compound, space group, case, theory, result
SrPt2Ge, P63/mmc, "(10-10) surface, 11.3 Å film", v2-sregTM, workfunction 3.9 eV
AgPt5Ca6, #65, -, HISS, density of states within about 0.4 eV of the Fermi energy 0.191 states/eV per atom